DFT results

Crystal & Space group & System & Functional & Relative enthalpy ΔH vs. the P63/mmc polymorph [meV per atom] \\
\hline
RbScO$_2$ (rubidium scandium oxide) & No. 129 & pressure: 3 GPa & MS-B86bl & 41.63 \\